First-principles data

[revTPSS] Ga4NbVP2O16 [No. 82] (remark: doubtful: it includes the strain energy of another functional's geometry): ΔH_f = -2.08 eV/atom
[OFR2] Hf2AsP [No. 166] (remark: doubtful: it includes the strain energy of another functional's geometry): ΔH_f = -1.19 eV/atom
[r2SCAN] SrMgO2 [No. 152]: ΔH_f = -2.85 eV/atom
[vdW-DF2] SrNi2Si2N [No. 139] (remark: doubtful: it includes the strain energy of another functional's geometry): ΔH_f = -0.66 eV/atom